CH4FMgNa3O7P2 (space group P21/m); r2SCAN+rVV10; electron band mass: 0.53 m0
C9H11N3O2S (space group P-1); r2SCAN+rVV10; electron band mass: 2.10 m0
PbBe2(PO4)2 (space group P21/c); r2SCAN; electron band mass: 2.90 m0
C14H20O4 (space group P-1); r2SCAN+rVV10; electron band mass: 9.20 m0
RaEu2NiO5 (space group Immm); r2SCAN+U; electron band mass: 14.00 m0
Cs2RbMn2Cl7 (space group I4/mmm); r2SCAN+U+rVV10; electron band mass: 1.90 m0
CsRb3P2O7 (space group C2/m); r2SCAN; electron band mass: 0.45 m0
GaTeSe2 (space group Pm); r2SCAN+rVV10; electron band mass: 0.41 m0
Cu(NH3)Cl (space group I213); r2SCAN+rVV10; electron band mass: 0.55 m0
ZnMnF6 (space group P-31c); r2SCAN+U; electron band mass: 2.40 m0
Ga2GeSe4 (space group Cccm); r2SCAN; electron band mass: 0.39 m0
C28H12F4N4O2S2 (space group P-1); r2SCAN+rVV10; electron band mass: 1.90 m0
K2HgGeCl6 (space group R3); r2SCAN+rVV10; electron band mass: 0.36 m0
CdCo2Se4 (space group Fd-3m); r2SCAN; electron band mass: 0.52 m0
VS3 (space group P21/m); r2SCAN+rVV10; electron band mass: 1.10 m0
BaCeCuTeS2 (space group Cmcm); r2SCAN+rVV10; electron band mass: 0.81 m0
cubic CsClO4; r2SCAN; electron band mass: 0.58 m0
FrCuPuTe3 (space group Cmcm); r2SCAN+rVV10; electron band mass: 17.00 m0
Li5Co3O8 (space group C2/m); r2SCAN+U; electron band mass: 31.00 m0
Hf2ON2 (space group P21/c); r2SCAN; electron band mass: 0.67 m0
Al10Si2O19 (space group Cmc21); r2SCAN; electron band mass: 0.54 m0
C15H14O3 (space group Pc); r2SCAN+rVV10; electron band mass: 23.00 m0
RbCuBr6 (space group P-1); r2SCAN+rVV10; electron band mass: 0.63 m0
CaS2O6 (space group R3); r2SCAN+rVV10; electron band mass: 0.98 m0
La2CuTiO6 (space group P21/c); r2SCAN; electron band mass: 2.10 m0
LiYO2 (space group Pnma); r2SCAN; electron band mass: 1.10 m0
Cu2MnTiS4 (space group I-42m); r2SCAN; electron band mass: 1.00 m0
C12H16I3KMnO15 (space group P1); r2SCAN+U+rVV10; electron band mass: 14.00 m0
Rb2PbCdF6 (space group Fm-3m); r2SCAN; electron band mass: 0.71 m0
Tl3BiPu2Te6 (space group C2/m); r2SCAN+rVV10; electron band mass: 11.00 m0
C14H11F6N2OP (space group P-1); r2SCAN+rVV10; electron band mass: 2.10 m0
Ca5Sb2Te2 (space group Cmce); r2SCAN+rVV10; electron band mass: 1.10 m0